Calculated properties

## Cd3InAlO6 [R3m], neutral Cd vacancy (site 1 of 3), 33-atom cell
HSE results
calculated widest band gap in the vicinity of the Fermi level: 0.876 eV
calculated gap between the highest occupied and lowest unoccupied levels: 0.031 eV
total spin moment per cell: 2 Bohr magnetons
maximum site-projected spin moment: 0.565 Bohr magnetons

## Bi2Se3O10 [C2/c]
PBE0 results
calculated widest band gap in the vicinity of the Fermi level: 5.730 eV
calculated gap between the highest occupied and lowest unoccupied levels: 5.730 eV

## Pb1 S1 Se1 Sn1 [Pm, no. 6], Pb<sub>Sn</sub><sup>×</sup> center (next to 3 Se), 32 atoms per supercell
HSE results
calculated widest band gap in the vicinity of the Fermi level: 1.091 eV
calculated gap between the highest occupied and lowest unoccupied levels: 1.091 eV

## Au1 Ba2 In1 O4 [P4/mmm, no. 123], In<sub>Au</sub><sup>×</sup> center, 32 atoms per supercell
r²SCAN results
calculated widest band gap in the vicinity of the Fermi level: 0.483 eV
calculated gap between the highest occupied and lowest unoccupied levels: 0.337 eV

## Al3 As3 In2 P2 [C2, no. 5], As<sub>Al</sub><sup>×</sup> center (site 2 of 2), 30 atoms per supercell
GGA-PBEsol results
calculated widest band gap in the vicinity of the Fermi level: 0.509 eV
calculated gap between the highest occupied and lowest unoccupied levels: 0.509 eV

## Ag2 Cd1 Ga2 S8 Zn3 [P1, no. 1], Te<sub>S</sub> center (site 2 of 8), substitution level 1/16
HSE results
calculated widest band gap in the vicinity of the Fermi level: 2.387 eV
calculated gap between the highest occupied and lowest unoccupied levels: 2.387 eV

## Mo1 N3 Y1 [C2/c, no. 15], W<sub>Mo</sub> center, substitution level 1/8
DSH results
calculated widest band gap in the vicinity of the Fermi level: 3.360 eV
calculated gap between the highest occupied and lowest unoccupied levels: 3.360 eV

## Al1 In1 O4 Zn1 [Cmcm, no. 63]
GW (G₀W₀@r²SCAN) results
calculated widest band gap in the vicinity of the Fermi level: 3.594 eV
calculated gap between the highest occupied and lowest unoccupied levels: 3.594 eV